[PBEsol with a finer k-mesh on r2SCAN+rVV10 geometries] short-circuited TiN(111)/ZrO2(001)/TiN(111) capacitor with a polar Pca2_1 film and Ti-terminated electrodes, 8 cation planes thick, rock-salt TiN strained to fit the film, abrupt single-domain model, polarization counted from cubic fluorite, with 1/2 F added for each outermost cation at its top interface, polarized toward the top interface (remark: not checked against measurements; includes any change in the interface's reconstruction): energy change from the stoichiometric interface (relative to F2 at 0 K, uncorrected) = -4.54 eV per F added